First-principles data

NaPbIrH6 (space group F-43m, No. 216)
functional: HISS
theoretical smallest direct gap: 3.371 eV

FrOsF6 (space group R-3, No. 148), V_F^0, 24-atom cell
functional: DFT (r2SCAN)
remark: doubtful: the run may have ended in a false, metastable or unconverged electronic or spin state
cell spin magnetic moment: 8 μB
largest on-site spin moment: 2.281 μB

CsHf2Br9 (space group P2/c, No. 13), Se_Br (site 2 of 5), 1 in 36
functional: r²SCAN+D3(BJ)
theoretical max. energy gap near EF: 1.837 eV
theoretical E_gap (HOMO-LUMO): 0.980 eV

ZrNiCuAl (space group P-6m2, No. 187), Na_Zr (8-fold site), 1 in 8
functional: BEEF-vdW
electronic density of states near the Fermi level (within about 0.4 eV): 0.601 states/eV per atom

hafnium germanate (HfGeO4) (space group P21212, No. 18), (010)-oriented surface, 10.0 Å film
functional: hybrid DFT (HSE06)
electron affinity (EA): 2.85 eV

AuSn (space group Pnma, No. 62), (001)-oriented surface, 5.6 Å film
functional: DFT-PBEsol
average nearest-neighbor distance: 2.801 Å
height difference between the highest and lowest nuclei in the film: 2.884 Å
closest atom–atom distance: 2.801 Å

Co2Pd3Ni4 (space group C2/m, No. 12), (001)-oriented surface, 22.0 Å film
functional: DFT-PBEsol
net spin moment: 0.83 μB per atom

PbCd3Se2Te2 (space group Amm2), (010) surface, 10.1 Å film
functional: DFT-PBEsol
VBM depth below vacuum: 5.16 eV

manganese monoboride (MnB) (space group Cmcm, No. 63), (100)-oriented surface, 5.8 Å film
functional: SOGGA
remark: doubtful: it includes the strain energy of another functional's geometry
surface formation energy: 4.21 J/m²

KIrF6 (space group R-3m)
functional: SevenNet-0 (machine-learned potential)
formation energy per atom: -1.91 eV atom⁻¹

indium arsenate (InAsO4) (space group I41/amd, No. 141), (110)-oriented surface, 9.7 Å film
functional: HSEsol
electron affinity (EA): 5.54 eV

Ta2NbCN2 (space group P3m1, No. 156), (11-20)-oriented surface, 8.9 Å film
functional: DFT (r2SCAN)
work function: 4.47 eV

ScPd14Zn (space group P4/mmm, No. 123), B_i^0, 32-atom cell
functional: hybrid DFT (HSE06)
electronic density of states near the Fermi level (within about 0.4 eV): 0.634 states/eV per atom

Hg2Zn5S4Se3 (space group Cm, No. 8), V_Hg^0 (next to 1 S and 3 Se), 42-atom cell, from the pure elements
functional: MACE-MPA-0+D3(BJ) (machine-learned potential)
energy of formation: 0.88 eV

AsSeCl (space group P63mc, No. 186), 2D slab, 2 layers
functional: HSE06+D3(BJ)
remark: doubtful
electron affinity (EA): 6.34 eV

uranium diboride (UB2) (space group P6/mmm, No. 191), (10-11)-oriented surface, 11.0 Å film
functional: PBEsol+SOC
remark: doubtful: it includes the strain energy of another functional's geometry
surface formation energy: 2.97 J/m²